Computed values

We ran r2SCAN+rVV10 on a (221)-oriented surface of cubic In32GeP31 (P-43m) and found that its surface energy σ is 1.05 J/m2.

When a (201)-oriented surface of tetragonal Nb3Si2 (P4/mbm) is calculated with r2SCAN meta-GGA, the surface energy σ is 2.18 J/m2.

We ran r2SCAN meta-GGA on a (010)-oriented surface of orthorhombic Nb7B6C3 (Cmmm) and found that its r2SCAN-calculated energy of nondissociative adsorption of H2O is -0.80 eV.

When the (101) surface of Sc2Ti3Si4 (Pnma) (slab: large) is calculated with r2SCAN meta-GGA, the adsorption energy E_ads of H at the r2SCAN level is -1.22 eV.

We ran r2SCAN+rVV10 on As2Se3 (C2/m) and found that its compression modulus is 28 GPa. When As2Se3 (amorphous) is measured, the bulk modulus is 14.37 GPa (298 K, adiabatic).

We ran r2SCAN meta-GGA on a (110)-oriented surface of tetragonal V4Ta11 (P42/mnm) and found that its surface energy σ is 2.84 J/m2.

We ran r2SCAN meta-GGA on OsSn (P213) and found that its magnetic moment is 0.00 μ_B/atom.

We ran HSE06+D3 on ScTe7S16 (R-3m) and found that its computed energy band gap is 0.00 eV.

We ran r2SCAN+rVV10 on tetragonal Cs4SeCl2 (I41/amd) and found that its magnetic moment is 0.00 μ_B/atom.

When a (10-10)-oriented surface of hexagonal Ni4CaB (P6/mmm) is calculated with RPA, on RPBE's structures, the RPA adsorption energy of CO is -1.84 eV.

When a (116)-oriented surface of tetragonal Pd7MnP2 (I4/mmm) is calculated with r2SCAN meta-GGA, the E_vac − EF is 4.81 eV.

When rhombohedral Sb16Te3 (R-3m) is calculated with RPBE (remark: on (0001)), the Cdl (RPBE) is 12.8 μF/cm² and the PZC (RPBE) is -0.59 V.

When a (11-2)-oriented surface of monoclinic Ga3IrHo2 (Cm) is calculated with r2SCAN meta-GGA, the surface energy σ is 1.26 J/m2.

We ran r2SCAN+rVV10 on orthorhombic Li3PS4 (Pmn21) and found that its average volume per atom is 19.4 Å³ per atom.

When Pt18Sn12Sb24F (P1) (no spin) is calculated with r2SCAN meta-GGA, the crystallographic density Dx is 10.14 g/cm³, the cohesive energy (E_coh) is 4.22 eV per atom and the density of states at the Fermi level is 0.24 per eV per atom.

We ran r2SCANh on monoclinic Zn16AsSe15 (Cm) and found that its ΔEf is -0.82 eV per atom.

We ran r2SCAN+rVV10 on rhombohedral Sn7In6 (R-3m) and found that its average volume per atom is 28.1 Å³ per atom.

When chalcopyrite SnBeAs2 is calculated with r2SCANh, the computed minimum vertical gap between the valence and conduction bands is 1.66 eV, the crystallographic density Dx is 5.21 g/cm³ and the decomposition energy (negative if stable) is -75 meV per atom.

When Ba2SiS4 (Pnma) is calculated with G0W0@r2SCAN, the computed G₀W₀ gap is 4.88 eV.

We ran r2SCAN meta-GGA on orthorhombic MnSc3C3 (Cmcm) and found that its magnetic moment is 0.00 μ_B/atom.

We ran r2SCAN meta-GGA on a (11-22)-oriented surface of benitoite-type BaSi4O9 and found that its surface energy σ is 1.18 J/m2.

When tetragonal AlInMgTe4 (I-4) is calculated with HSE06 hybrid DFT, the computed energy band gap is 2.27 eV.

When trigonal AgTmTe2 (P-3m1) is calculated with r2SCAN+rVV10, the average volume per atom is 27.9 Å³ per atom.

When a neutral O vacancy in Tm2Sn2O7 (Fd-3m) is calculated with HSE06 hybrid DFT (remark: 4f moments left out), the vacancy-induced change in total magnetic moment is 0.00 μ_B.